| crystal | space group | system | theory | remark | log10 of the nitrogen solubility (atoms per host atom) at 100 °C | log10 of the nitrogen solubility (atoms per host atom) at 400 °C | log10 of the nitrogen solubility (atoms per host atom) at 800 °C |
|---|---|---|---|---|---|---|---|
| CoSi | P213 | interstitial N, under 1 bar of N2, if no compound forms | r²SCAN | not checked against measurements | -44.1 | -26.5 | -18.2 |